formula & symmetry & functional & calculated bandgap [eV] \\
\hline
CsAu2Sb & I4_1/amd & HSE06 & 1.71 \\
InSeCl & R3m & HSE06 & 2.46 \\